Calculated properties

With PBEsol, we obtain for Na₂In₂S₃Te (space group C2, #5) a hole mass (harmonic mean over directions) of 0.557 m_e, a shear modulus (Hill average) of 7.80 GPa, a Young's modulus (Hill average) of 21.20 GPa, a Poisson's ratio (Hill average) of 0.359 and a longitudinal speed of sound in a polycrystal of 3.112 km/s.
With LDA, we obtain for Ag₃P₁₁ (space group Cm, #8) (at 4.5 GPa) a hole mass (harmonic mean over directions) of 0.318 m_e.
With mBJ, we obtain for zircon-type ytterbium orthovanadate (remark: doubtful) a hole mass (harmonic mean over directions) of 5.334 m_e.
Calculations on Sb₄SiSe₈ (space group F4̄3m, #216) with r²SCAN yield a hole mass (harmonic mean over directions) of 0.557 m_e.